DFT results

r2SCAN run on Mg3HgS2Se2 (Cm) finished: average Mg-site bond length (4 nearest neighbors) = 2.512 Å
PBEsol run on ordered Cd₀.₂₅Mg₀.₇₅S₀.₈₇₅Se₀.₁₂₅ (No. 8) finished: average Mg-site bond length (4 nearest neighbors) = 2.471 Å
PBE run on ordered MgS₀.₂₅Se₀.₂₅Te₀.₅ (No. 6) finished: average Mg-site bond length (4 nearest neighbors) = 2.679 Å
PBEsol run on Ga2 Mg1 S2 Se2 (No. 5) finished: average Mg-site bond length (4 nearest neighbors) = 2.520 Å